Calculated properties

r2SCAN+D3(BJ)-ATM gives MgCdSeTe in Cc an E_f of -0.94 eV per atom.